Simulation summary

compound	system	functional	Cl 3p AO contribution to the ionized MO (vertical ionization) [%]	r_rms (ionized orbital, vertical ionization) [Å]
gaseous NbCl5(thf)	name: pentachloro(tetrahydrofuran)niobium	ωB97M-V//ωB97X-D3(BJ)	100	2.4